reaction SiN(C(CH3)(NCH(CH3)2))(CH(CH3)2)* → iPr-amd* + Si* on Si-terminated NiSi2(111), iPr-amd: N,N'-diisopropylacetamidinate by optB88-vdW//rev-vdW-DF2 (remark: not checked against measurements) => reaction energy (each species adsorbed separately) -0.36 eV